Simulation summary

With HSE06 on r2SCAN geometries, we obtain for an In atom (bonded to 5 O at 2.08 to 2.26 Å) in InGaZnO4 quenched into the amorphous state at 270 K ps⁻¹ (defect-free, quenched sample 4) (remark: such values missed their lab check, which had only other elements; a learned potential made the glass) a quadrupole coupling constant C_Q of ¹¹⁵In of -194 MHz.